DFT results

Within r2SCAN+rVV10, Tl₂TeS₈ [P-1, triclinic] is found to have a mean electron mass of 1.10 electron masses.
C₁₀H₁₂N₂O₅S [P2₁, monoclinic] was studied in r2SCAN+rVV10, where its mean electron mass equals 3.20 electron masses.
Cr₄O₂SeS [Pm, monoclinic] was studied in DFT-r2SCAN, where its mean electron mass equals 1.50 electron masses.
gold trifluoride [P6₁22, hexagonal] was studied in r2SCAN+rVV10, where its mean electron mass equals 2.70 electron masses.
Within r2SCAN+rVV10, Y₂SiAt₂ [R-3m, rhombohedral] is found to have a mean electron mass of 0.36 electron masses.
Within r2SCAN+rVV10, RbAsBr4 [Cmcm] is found to have a mean electron mass of 0.16 electron masses.
Within DFT-r2SCAN, La₄Ca₃O₉ [R3, rhombohedral] is found to have a mean electron mass of 0.76 electron masses.
C₃H₈N₂S₂ [P2₁/c, monoclinic] was studied in r2SCAN+rVV10, where its mean electron mass equals 1.60 electron masses.
Within r2SCAN+U, WMgLu₂O₆ [P1, triclinic] is found to have a mean electron mass of 11.00 electron masses.
magnesia [R-3m, rhombohedral] was studied in DFT-r2SCAN, where its mean electron mass equals 0.49 electron masses.
GdLuCu2O2S2 [P4mm] was studied in DFT-r2SCAN, where its mean electron mass equals 0.35 electron masses.
Within DFT-r2SCAN, RhAgLiF₅ [C2/c, monoclinic] is found to have a mean electron mass of 3.10 electron masses.